Computed values

We ran RPBE//rev-vdW-DF2 on the reaction [CH3][N]1[SiH]2[N]([CH3])[C]12[CH3]* → cyclo[C(CH3)N(CH3)SiHN(CH3)]* on Ir(111) (remark: not checked against measurements; a pose with a barely broken bond is lower) and found that its ΔrE for separately adsorbed species is -0.53 eV.

When the reaction [C6H17N2Si]* + HfCl4 → Cl* + [C6H17N2Si]HfCl3* at a full inhibitor layer of bis(dimethylamino)dimethylsilane (bound by SiMe2(NMe2)2 → SiC6H17N2* + ½ H2; 2.0 per nm²) on clean Mo(110) (1.54 nm² cell) is calculated with r2SCAN+rVV10 (remark: not checked against measurements), the reaction energy with the products still adsorbed, referenced to the separated reactants is -0.96 eV.

We ran ωB97M-V//r2SCAN+rVV10 on the reaction O-H* + Ti(NMe2)4 → O-Ti(NMe2)3* + HNMe2 (Ti(NMe2)4 = tetrakis(dimethylamido)titanium) on methylated amorphous SiO2 (a model of SiOCH), with 2.8 Si-CH3 and 1.4 OH per nm² (1.45 nm² cell) (remark: not checked against measurements; one patch of a glass that a learned potential made; the slab may have a lower form) and found that its reaction energy with the products still adsorbed, referenced to the separated reactants is -1.90 eV, its reaction energy to the fully separated products, referenced to the separated reactants is -1.49 eV and its byproduct desorption energy, E_des is 0.41 eV.

When the reaction Si-N + H2 → Si-H + H-N of one molecule with one Si-N bond in amorphous SiBCN with 8% H (modelled as Si28B24N54C8H10) (at one 1.9 Å bond picked for a low product, with the attacked Si bonded to 3 N and 1 C, and the leaving N to 1 B and 2 Si at angles of 103° and 154° to the bond) is calculated with rev-vdW-DF2 on r2SCAN+rVV10 geometries (remark: the same calculation in r2SCAN+rVV10 missed its lab check on reaction energies; the glass is a bond-switching model; other bonds change too; this glass's gap and easiest reactions may be those of defects), the E(product) − E(empty glass) − E(free molecule) is -1.52 eV.

When the reaction Mo(cht)(CO)3 → C10H7MoO3* + H* (by C-H scission, with the H going to the surface's N; Mo(cht)(CO)3 = tricarbonyl(cycloheptatriene)molybdenum) on clean TiN(100) surface (1.16 nm² cell) is calculated with r2SCAN+rVV10 (remark: not checked against measurements), the ΔE_rxn (separated reactants → adsorbed products, surface annealed) is -0.84 eV.

When SiH3OC(CH3)(CHC(CH3)(O))* → SiH2OC(CH3)(CHC(CH3)(O))* + H* on Co/Si-terminated CoSi2(110) is calculated with r2SCAN+rVV10//rev-vdW-DF2 (remark: not checked against measurements; a lower, chelated state may have been missed), the ΔrE for separately adsorbed species is -1.49 eV.

We ran HSE06-D3(BJ)//r2SCAN+rVV10 on the reaction O-SiMe3* + Al2Me6 → O-Al2Me5* + SiMe4 (inhibitor's displacement; following O-H* + SiMe3(NMe2) → O-SiMe3* + HNMe2; the grafted Si is bonded to one O of the surface) on α-Al2O3(0001), hydroxylated, 15.3 bridging OH groups/nm² (1.37 nm² cell) (remark: not checked against measurements; other bonds change too) and found that its reaction energy with both reactants and products at infinite separation is -0.75 eV, its E(adsorbed products) − E(separated reactants), before desorption is -1.43 eV and its E_des (product) is 0.68 eV.

We ran rev-vdW-DF2//r2SCAN+rVV10 on the reaction [C2H5O]* + HfCl4 → Cl* + [C2H5O]HfCl3 at a full inhibitor layer of ethanol (bound by EtOH + OH* → C2H5O* + H2O; 5.6 per nm²), less one molecule per cell, on Cu native-oxide surrogate, Cu2O(100) with 5.6 bridging OH per square nanometer (1.43 nm² cell) (remark: not checked against measurements; other bonds change too) and found that its reaction energy to the fully separated products, referenced to the separated reactants is -0.46 eV.